Simulation summary

NaCl-type mercury sulfide; r2SCAN (remark: doubtful: it includes the strain energy of another functional's geometry); relative energy vs. the P3221 polymorph: 190.2 meV/atom